Calculated properties

the reaction RhCl3* → RhCl2* + Cl* on Si-terminated MnP-type RhSi(011) (axes b < a < c) precovered with 12.6 Si per nm², 1.58 nm² cell; RPBE//rev-vdW-DF2 (remark: the surface itself rearranges; the layer rearranges into a higher form than its reference, and a lower one may exist; the search may have missed a lower arrangement of the layer; only an estimate, as no saddle converged); Ea,app (from the gas-phase reactant) -4.02 eV
reaction NiCp(NO)* → Ni(cyclo[CCHCHCHCH])(NO)* + H* on Ni-terminated δ-Ni2Si(100) (axes b < a < c) precovered with 5.7 CH3 per nm², 1.05 nm² of surface per periodic cell; RPBE//rev-vdW-DF2 (remark: the layer rearranges into a higher form than its reference, and a lower one may exist); Ea,app (from the gas-phase reactant) 1.58 eV
bromine transfer to the surface (SiBr2* → SiBr* + Br*) on Si-terminated NbSi2(10-12) with an initial Si adatom density of 15.6 nm⁻², 1.53 nm² of surface per periodic cell; r2SCAN+rVV10//rev-vdW-DF2 (remark: the same calculation in rev-vdW-DF2 missed its lab check on clean surfaces' barriers; the layer has a lower arrangement that the search missed; the surface itself rearranges; the layer is metastable); Ea,app (from the gas-phase reactant) -2.49 eV; transition-state energy relative to that on the clean surface, both referenced to the gas phase -0.21 eV
reaction Ru(dmpd)2* → Ru(dmpd)* + dmpd* on Ru(10-11), dmpd: 2,4-dimethylpentadienyl; RPBE//rev-vdW-DF2 (remark: the path may rise further; only an estimate, as no saddle converged); Ea,app (from the gas-phase reactant) 1.02 eV
the reaction Si2H6* → SiH3SiH2* + H* on Si-terminated IrSi(011) (axes b < a < c) precovered with 5.1 F per nm², 1.57 nm² cell; rev-vdW-DF2 (remark: this method missed its lab check on clean surfaces' barriers; any barrier to entering the layer is left out); Ea,app (from the gas-phase reactant) -0.71 eV
surface reaction MoO2I2_ads → MoO2I_ads + I_ads on Mo(110) with 10.7 × 10¹⁴ cm⁻² of preadsorbed H, 1.12 nm² of surface per periodic cell; RPBE//rev-vdW-DF2; Ea,app (from the gas-phase reactant) -2.33 eV; transition-state energy relative to that on the clean surface, both referenced to the gas phase 1.36 eV
reaction Ir(cod)(Cp)* → Ir(cyclo[CCH2CH2CHCHCH2CH2CH])(Cp)* + H* on Ir(111) precovered with 5.6 CO per nm², 1.61 nm² cell, cod: 1,5-cyclooctadiene; rev-vdW-DF2 (remark: this method missed its lab check on clean surfaces' barriers; any barrier to entering the layer is left out); Ea,app (from the gas-phase reactant) -0.35 eV
the reaction WO2Cl2* → WO2Cl* + Cl* on Si-terminated tetragonal WSi2(112) precovered with 8.0 Cl per nm², 1.24 nm² cell; rev-vdW-DF2 (remark: this method missed its lab check on clean surfaces' barriers; the layer has a lower arrangement that the search missed; the saddle has no imaginary mode on a rigid slab; the surface itself rearranges; the layer rearranges into a higher form than its reference, and a lower one may exist; may include a further rebuilding of the surface); Ea,app (from the gas-phase reactant) -0.53 eV; transition-state energy relative to that on the clean surface, both referenced to the gas phase 1.65 eV
elementary step RhCl(PF3)2* → RhCl(PF3)* + PF3* on Rh(211) at an Al precoverage of 5.6 nm⁻², 1.78 nm² of surface per periodic cell; optB88-vdW//rev-vdW-DF2 (remark: the same calculation in rev-vdW-DF2 missed its lab check on clean surfaces' barriers); Ea,app (from the gas-phase reactant) -3.54 eV
dissociation of adsorbed CoH(PF3)4 into adsorbed Co(PF3)4 and H on Co(0001); RPBE//rev-vdW-DF2 (remark: it probably has a faster way to split); Ea,app (from the gas-phase reactant) 1.34 eV
reaction Ni(tmeda)Cl2* → NiCl2* + tmeda* on Ni/Si-terminated NiSi(111) precovered with 2.6 Si per nm², 1.54 nm² cell, tmeda: tetramethylethylenediamine; RPBE//rev-vdW-DF2 (remark: the saddle has no imaginary mode on a rigid slab; the surface itself rearranges; DFT didn't follow the whole path; may be bound too weakly, as this method favours another spin; further bonds break past the saddle); Ea,app (from the gas-phase reactant) 0.46 eV
the reaction Ru(acac)2(CO)2* → Ru(CH3C(O)CC(CH3)O)(acac)(CO)2* + H* on Al-terminated RuAl(100) precovered with 1.9 CH3CH(CH2)CH3 per nm², 1.61 nm² cell, acac: acetylacetonate; rev-vdW-DF2 (remark: this method missed its lab check on clean surfaces' barriers; any barrier to entering the layer is left out); Ea,app (from the gas-phase reactant) -3.34 eV
reaction SiH2Cl2* → SiH2Cl* + Cl* on Si-terminated TaSi2(10-12) precovered with 7.9 CH3O per nm², 1.53 nm² of surface per periodic cell; rev-vdW-DF2 (remark: this method missed its lab check on clean surfaces' barriers; the layer has a lower arrangement that the search missed; the saddle has no imaginary mode on a rigid slab; the surface itself rearranges; counts from the reactant's rearranged layer; the top may be too high, as its layer is in a higher form than the reactant's; the search may have missed a lower arrangement of the layer; may include a further rebuilding of the surface; a lower path, on which other bonds change too, may exist; the barrier may be too low, as DFT didn't follow the whole path); Ea,app (from the gas-phase reactant) 0.64 eV
elementary step Al(CH3)2Cl* → Al(CH3)Cl* + CH3* on Al3Sc(111) (Al/Sc termination) precovered with 3.0 Cp per nm², 2.03 nm² of surface per periodic cell; rev-vdW-DF2 (remark: this method missed its lab check on clean surfaces' barriers; the surface itself rearranges; may include a further rebuilding of the surface; any barrier to entering the layer is left out); Ea,app (from the gas-phase reactant) -0.03 eV
the reaction Ni(tmeda)Cl2* → Ni(CH3N(CH2)CH2CH2N(CH3)CH3)Cl2* + H* on Al/Ni-terminated NiAl(110) precovered with 3.0 CH3CH(CH2)CH3 per nm², 1.64 nm² cell, tmeda: tetramethylethylenediamine; RPBE//rev-vdW-DF2 (remark: the barrier may be far too high, as the path may not begin at the reactant's lowest pose; the barrier may be too low, as DFT didn't follow the whole path; may be bound too weakly, as this method favours another spin); Ea,app (from the gas-phase reactant) 3.90 eV; transition-state energy relative to that on the clean surface, both referenced to the gas phase 2.29 eV
the reaction SiCl2(CH3)2* → SiCl2CH3* + CH3* on Cu(111); RPBE//rev-vdW-DF2; Ea,app (from the gas-phase reactant) 3.07 eV
acac dissociation from adsorbed Al(acac)(CH3)2 to Al(CH3)2* + acac* on Ni(111), acac: acetylacetonate; rev-vdW-DF2 (remark: this method missed its lab check; DFT didn't follow the whole path); Ea,app (from the gas-phase reactant) -0.57 eV
HF(ads) → F(ads) + H(ads) on Mo3Si(110) (Si termination) with 17.7 F nm⁻² preadsorbed, 1.35 nm² of surface per periodic cell; RPBE//rev-vdW-DF2 (remark: the barrier may be too high, as the path starts above the reactants' lowest state; the surface itself rearranges; the layer rearranges into a higher form than its reference, and a lower one may exist); Ea,app (from the gas-phase reactant) 2.42 eV; transition-state energy relative to that on the clean surface, both referenced to the gas phase 1.94 eV
the reaction Pt(CH2CHCH2)2* → Pt(CH2CHCH2)* + CH2CHCH2* on Si-terminated PtSi(011) (axes b < a < c) precovered with 5.7 I per nm², 1.58 nm² cell; RPBE//rev-vdW-DF2 (remark: the layer rearranges into a higher form than its reference, and a lower one may exist); Ea,app (from the gas-phase reactant) 2.71 eV; transition-state energy relative to that on the clean surface, both referenced to the gas phase 4.72 eV
elementary step SiI3OCH(CH3)2* → CH3CH(CH3)O* + SiI3* over Si/Ti-terminated C54-TiSi2(131) with lattice axes ordered a < b < c; rev-vdW-DF2 (remark: this method missed its lab check; it probably has a faster way to split); Ea,app (from the gas-phase reactant) -2.46 eV
the reaction Si3H8* → SiH3SiH2SiH2* + H* on Si-terminated tetragonal MoSi2(112) precovered with 5.6 I per nm², 1.24 nm² cell; optB88-vdW//rev-vdW-DF2 (remark: the same calculation in rev-vdW-DF2 missed its lab check on clean surfaces' barriers; the barrier may be far too high, as the path may not begin at the reactant's lowest pose; the surface itself rearranges; the layer rearranges into a higher form than its reference, and a lower one may exist; the search may have missed a lower arrangement of the layer); Ea,app (from the gas-phase reactant) 0.64 eV
reaction NiCp(NO)* → Ni(NO)* + (Cp)* on Si-terminated NiSi2(111) precovered with 7.8 Cl per nm², 1.15 nm² of surface per periodic cell; optB88-vdW//rev-vdW-DF2 (remark: the same calculation in rev-vdW-DF2 missed its lab check on clean surfaces' barriers; the surface itself rearranges; the layer rearranges into a higher form than its reference, and a lower one may exist; any barrier to entering the layer is left out; only an estimate, as no saddle converged); Ea,app (from the gas-phase reactant) 0.42 eV
SiF2I2* → SiFI2* + F* on Co/Si-terminated CoSi2(110); RPBE//rev-vdW-DF2 (remark: the path may rise further; only an estimate, as no saddle converged); Ea,app (from the gas-phase reactant) 0.24 eV